Task: estimate the HSE06 on r²SCAN+rVV10 geometries result for H in place of N at the 180° domain wall on (10-10) in wurtzite AlN (the zigzag inversion boundary IDB*, charge +2, one defect per 93 Å² of wall) (remark: not checked against measurements; uncorrected for its images' field, which can attract the wall).
Answer: defect-to-DW binding energy (positive means attraction) 0.511 eV and abs(E_domain 1 − E_domain 2) of the defect 0.000 eV